DFT results

According to SCAN+rVV10, the (110) surface of La2Ni3Si2 in C2/m (10.4 Å film) has a WF of 3.02 eV.

At the DFT-PBEsol level, the (111) L12 TiIr3 surface (film thickness 8.9 Å) shows an electronic density of states near the Fermi level (within about 0.2 eV) of 1.174 states/eV per atom.

According to DFT-r2SCAN, a bismuth atom occupying a lead lattice site (site 1 of 3) in ordered PbSnSe0.75Te1.25 in #8 (on 1 of 8 sublattice sites) has a unit-cell parameter a of 15.44 angstrom, a lattice constant b of 8.923 angstrom, a c-axis lattice parameter of 7.785 angstrom, an avg. dopant–NN distance (6 neighbors) of 3.146 angstrom and a ΔV/V (per-atom volumes) of -0.428 %.

At the DFT-HSE06 level, the (100) ScRhAu2 surface in #139 (film thickness 7.8 Å) (remark: doubtful: it includes the strain energy of another functional's geometry) shows a γ_surf of 1.67 J/m².

At the PET-MAD-S 1.6 (machine-learned potential) level, Ta4SiSe8 in #216 shows a G_VRH of 31.40 GPa, a VRH-averaged elastic modulus E of 82.56 GPa, a C11 of 117.9 GPa, a C12 of 52.36 GPa, a C44 of 30.51 GPa and a ν_VRH of 0.315.

According to r²SCAN+rVV10, Au substituting for Cu in BaCu2Al3 in Cmcm (1 in 8) has an electronic density of states near the Fermi level (within about 0.4 eV) of 0.260 states/eV per atom.

At the DFT (LDA) level, ordered Sr1.5Ca1.5Ga2P4 in #5 (remark: doubtful: it includes the strain energy of another functional's geometry) shows a formation energy from the elements of -0.90 eV atom⁻¹.

According to r²SCAN+rVV10, La3ZrSb5 in #193 has an electronic density of states near the Fermi level (within about 0.4 eV) of 0.308 states/eV per atom.

According to DFT-PBEsol, TiRu5Al4 in #123 has an incompressibility of 222 GPa.

According to DFT-HSE06, SrB2S4 in R-3 has a calculated maximum bandgap in the neighbourhood of the Fermi energy of 3.854 eV and a calculated energy gap between occupied and unoccupied states of 3.854 eV.

According to DFT-PBEsol, neutral carbon in an interstitial position in MnFe6CoB4 in #35 (36-atom supercell, referenced to the pure elements) has a defect formation enthalpy ΔH_f of 2.77 eV.

At the DFT-r2SCAN level, ordered Sr0.5Ca0.5UO4 in #10 shows a calculated maximum bandgap in the neighbourhood of the Fermi energy of 2.394 eV and a calculated energy gap between occupied and unoccupied states of 2.394 eV.

According to DFT-r2SCAN, the (10-11) surface of Co4Pd in R-3m (4.4 Å film) has a calculated bandgap energy of 0.00 eV.

At the r²SCAN+SOC level, the (10-10) surface of SrAu2Cu in R-3m (3.8 Å film) shows a WF of 4.51 eV.

According to DFT (LDA), copper germanide in #221 has an electronic density of states near the Fermi level (within about 0.4 eV) of 0.326 states/eV per atom.

According to DFT-HSE06, Ca2In4O7N in #1 (widely separated impurity pair) (remark: doubtful: it includes the strain energy of another functional's geometry) has a pair interaction energy E_int (negative values indicate attraction) of -0.029 eV.

According to DFT-PBEsol, the (100) RuCo2CuAl4 surface in #139 (film thickness 5.9 Å) has a net magnetization of 0.12 μB/atom.

At the DFT-HSE06 level, the (001) CsTl2NbTe4 surface in #121 (film thickness 18.0 Å) shows a mean nearest-neighbour (NN) spacing of 2.956 angstrom, a film thickness (nucleus to nucleus) of 16.65 angstrom and a shortest interatomic distance d_min of 2.594 angstrom.

According to r²SCAN+SOC, a tin atom occupying a titanium lattice site in corundum-type titanium(III) oxide in #167 (on 1 of 16 sublattice sites) has an energy of substitution of 5.89 eV.

According to r²SCAN+SOC, a neutral Zn vacancy in SrZn2Al6 in P4/mmm (36-atom cell, from the pure elements) has a defect formation enthalpy ΔH_f of 0.79 eV.

At the DFT-PBEsol level, the (110) surface of Sc2NiIn in P4/mmm (11.2 Å film) shows an electronic density of states near the Fermi level (within about 0.2 eV) of 0.784 states/eV per atom.

At the evGW0@r²SCAN level, the (100) germanium dioxide surface in #62 (film thickness 7.2 Å) shows a calculated min. direct gap of 6.076 eV. Experimentally, bulk GeO2 (rutile, P42/mnm) has a band gap of 4.68 eV.

According to DFT-r2SCAN, a gold atom occupying a palladium lattice site (site 1 of 2) in MgPd2Cu in #139 (on 1 of 16 sublattice sites) has an energy of substitution of 0.27 eV.

According to DFT-r2SCAN, Ti3Ir2Si3 in #63 has a unit-cell parameter a of 3.819 angstrom, a lattice constant b of 10.03 angstrom and a c-axis lattice parameter of 12.38 angstrom.